Simulation summary

formula  symmetry  system  functional  work function [eV]
LiSr<sub>3</sub>Pd(100) surface  #62  -  r2SCAN  2.66
Cu<sub>5</sub>As<sub>2</sub>(112) surface  #72  -  r2SCAN  4.83
Heusler CuAuZn2  Fm-3m  (111) surface  r2SCAN  4.44
Cu7Ag  Fm-3m  (110) surface  r2SCAN  4.48